Computed values

ScIrAl2 [Cmcm], (001) surface, 10.5 Å film by DFT-HSE06 (remark: doubtful) => work function φ 4.04 eV
BaCuSe2, (001) film, thickness: approx. 9 Å, indexing: ordered cell by DFT-r2SCAN => work function φ 4.89 eV
L12 YPd3(111) surface, 9.4 Å thin film by r²SCAN+SOC => work function φ 4.03 eV
Ta5Cr(110) surface [C2/m], 9.1 Å thin film by DFT-r2SCAN => work function φ 3.72 eV
Nb4InC2P [P-6m2], (11-20) surface, 4.8 Å film by DFT-PBEsol => work function φ 3.96 eV
kotulskite (PdTe), (10-10) slab, 3.6 Å thin film by DFT-PBEsol => work function φ 4.66 eV
Y4AuAl3 [P4/mmm], (110) surface, 5.0 Å film by DFT-PBEsol => work function φ 3.17 eV
CaPdCuGa(11-20) surface [R3m], 17.1 Å thin film by DFT-r2SCAN => work function φ 3.88 eV